r²SCAN+SOC predicts that triclinic ordered IrSnSe0.5S0.5 (P-1) (4 + 4 superlattice) has a m_h* (harmonic average over directions) of 0.322 m₀.
CAM-B3LYP gives orthorhombic TlRbLi2TeSe (Pmm2) (3 + 3 superlattice) a calculated band-gap energy of 4.25 eV.
PBEsol predicts that Zr2WSiGe (P2/m) (4 + 4 superlattice) has a formation energy from the elements of -0.74 eV/atom.
SCAN predicts that K2TaNbO6 (R3m) (1 + 1 superlattice) (remark: doubtful) has a m_h* (harmonic average over directions) of 1.496 m₀.
HSE06 predicts that tetragonal SrRhNiBiSb (P4/nmm) (1 + 1 superlattice) has a calculated band-gap energy of 0.00 eV.
PBEsol predicts that tetragonal LaCoIn2Bi (P4/mmm) has a density of electronic states g(E) within roughly 0.4 eV on either side of the Fermi level of 0.715 states/eV per atom, a Hill shear modulus of 26.42 GPa, a Young's modulus E in the Hill approximation of 70.42 GPa, a stiffness matrix element C11 of 142.2 GPa, a stiffness matrix element C12 of 41.04 GPa and a stiffness matrix element C13 of 38.09 GPa.
OFR2 gives tetragonal MoNi3 (P4/mmm) (remark: doubtful) a spin polarization ratio near the Fermi energy of -25.74 % and a highest spin moment of any atom of 0.328 Bohr magnetons.
MACE-MPA-0 (machine-learned potential) predicts that cubic NiAl2 (Fm-3m) has a volume of 15.2 Å³ per atom.
r²SCAN predicts that tetragonal NbMoWAl (P4/mmm) (2 + 2 superlattice) (remark: doubtful: the k-mesh, or the interpolation on it, may be too coarse) has a mean nearest-neighbour (NN) spacing of 2.758 Å, a lattice constant a of 4.303 Å, a unit-cell parameter c of 13.84 Å, an average distance between W and its 14 nearest neighbours of 2.946 Å and an average distance between Mo and its 14 nearest neighbours of 2.936 Å.
PBEsol+DMFT gives HfNi2Si2 (I4/mmm) a highest long-lived on-site d-electron moment in the paramagnetic (PM) phase of 0.054 Bohr magnetons, a max. d-shell μ_inst of 0.962 Bohr magnetons and a mass enhancement factor of 1.135.
LDA predicts that hexagonal La2O3 (P-3m1) (remark: doubtful: it includes the strain energy of another functional's geometry) has a formation energy from the elements of -3.71 eV/atom. In the lab, it shows a formation enthalpy of -430.5 kcal/mol (298 K).
optB88-vdW gives orthorhombic TiTa (Pmmn) (remark: doubtful: it includes the strain energy of another functional's geometry) a formation energy from the elements of 0.06 eV/atom.
r²SCAN gives CdHgS2 (P4/mmm) (1 + 1 superlattice) a mass density of 7.539 g/cm3, a mean nearest-neighbour (NN) spacing of 2.748 Å, a lattice constant a of 3.887 Å, a unit-cell parameter c of 5.499 Å, an average distance between Cd and its 6 nearest neighbours of 2.749 Å and an average distance between Hg and its 6 nearest neighbours of 2.749 Å.
r²SCAN gives Sr2Pd4ZnGe3 (P-4m2) a density of electronic states g(E) within roughly 0.4 eV on either side of the Fermi level of 0.490 states/eV per atom.
HSE03 gives zinc blende CoN a calculated band-gap energy of 0.00 eV.
MACE-MPA-0 (machine-learned potential) gives trigonal Ru3Co2Ni (P3m1) a Hill shear modulus of 122.3 GPa, a Young's modulus E in the Hill approximation of 312.7 GPa, a stiffness matrix element C11 of 441.8 GPa, a stiffness matrix element C12 of 165.7 GPa, a stiffness matrix element C13 of 123.8 GPa and a stiffness matrix element C33 of 409.7 GPa.
PBEsol gives tetragonal Ni2MnFe (P4/mmm) (1 + 1 superlattice) (remark: not the ground state) a density of electronic states g(E) within roughly 0.4 eV on either side of the Fermi level of 1.279 states/eV per atom, a spin polarization ratio near the Fermi energy of 24.98 %, a Hill shear modulus of 110.2 GPa, a Young's modulus E in the Hill approximation of 280.3 GPa, a stiffness matrix element C11 of 271.8 GPa and a stiffness matrix element C12 of 172.7 GPa.
PBEsol gives monoclinic ordered Sc0.25Ga0.25In0.25Al0.25N (Pm) (1 + 1 superlattice) (remark: doubtful: the cells may differ in a second way, such as a distortion that only some of them made, so their differences needn't come from the stated change) an E_onset (α = 10 μm⁻¹) of 3.310 eV.
rev-vdW-DF2 gives rhombohedral PbTlSeBr (R3m) a volume of 32.8 Å³ per atom.
PBEsol+DMFT gives TaFe2Pt (P4/mmm) a highest long-lived on-site d-electron moment in the paramagnetic (PM) phase of 0.782 Bohr magnetons, a max. d-shell μ_inst of 1.909 Bohr magnetons and a mass enhancement factor of 1.976.
r²SCAN+SOC predicts that tetragonal ordered Hf0.5Ti0.5In0.5Ga0.5 (P4mm) has a density of electronic states g(E) within roughly 0.4 eV on either side of the Fermi level of 0.657 states/eV per atom.
SevenNet-0 (machine-learned potential) gives rhombohedral ZnInAsSe (R3m) a Hill shear modulus of 18.34 GPa, a Young's modulus E in the Hill approximation of 48.56 GPa, a stiffness matrix element C11 of 74.44 GPa, a stiffness matrix element C12 of 34.52 GPa, a stiffness matrix element C13 of 29.55 GPa and a stiffness matrix element C33 of 77.06 GPa.
SevenNet-l3i5 (machine-learned potential) gives cubic Ni8N (Fm-3m) a B_0 of 259 GPa.
LDA predicts that tetragonal Bi2VSbO8 (I-4) (1 + 1 superlattice) (remark: doubtful: it includes the strain energy of another functional's geometry) has a formation energy from the elements of -1.95 eV/atom.